First-principles data

When the (11-20) surface of rhombohedral ZrHfAsP (R3m, no. 160) (thickness t = 7.3 Å) is calculated with HSE06, the mean density of states in a window of roughly ±0.2 eV centred on EF is 0.283 states/eV per atom.

When Zr substituting for Sc in ScAg3Zn2 (P63/mmc) (1 in 6) is calculated with PET-MAD-S 1.6 (machine-learned potential), the substitutional energy is 0.49 eV.